DFT results

Au2BaSbSe4 [I222, No. 23] was studied in r²SCAN+rVV10, where its worst-axis ρ0λ equals 191 ×10⁻¹⁶ Ω m² and its charge-current spin polarization Pj equals -14 %.
Within r²SCAN, Mg2Sr2Ba [P4/mbm, No. 127] is found to have a formation energy per atom of -0.01 eV atom⁻¹.
Within r²SCAN, ZnTi6Sb [P-6m2, No. 187] is found to have a titanium 3d density of states at the Fermi energy per eV per titanium atom of 0.84, a zinc 3d density of states at the Fermi energy per eV per zinc atom of 0.012, an antimony 5s density of states at the Fermi energy per eV per antimony atom of 0.012 and an antimony 5p density of states at the Fermi energy per eV per antimony atom of 0.13.
AlCo2Ge [P4/mmm, No. 123] was studied in r²SCAN, where its mean imaginary part of the interband dielectric function from 800 to 2500 nm equals 10.
AlGa2ScS6 [C2/c, No. 15] was studied in r²SCAN, where its rate of change of the band gap with pressure equals -3.1 meV/GPa, its calculated volume deformation potential of the band gap aV equals 0.24 eV, its calculated rate of change of the minimum vertical gap with the natural logarithm of volume equals 0.26 eV and its bulk modulus B equals 78.7 GPa.
Within r²SCAN, EuRhSi3 [I4mm] is found to have an average volume of europium atoms by Bader partitioning of 17.8 Å³, an average volume of rhodium atoms by Bader partitioning of 21.3 Å³ and an average volume of silicon atoms by Bader partitioning of 16.0 Å³.
Within r²SCAN+rVV10, C14H28CoN2O16P4 [P-1] is found to have a net spin moment of 0.05 μ_B/atom.
Sc2CF2 [R-3m, No. 166] was studied in r²SCAN+rVV10, where its rate of change of the band gap with pressure equals -21.6 meV/GPa, its calculated volume deformation potential of the band gap aV equals 0.94 eV, its calculated rate of change of the minimum vertical gap with the natural logarithm of volume equals 0.77 eV and its bulk modulus B equals 43.4 GPa.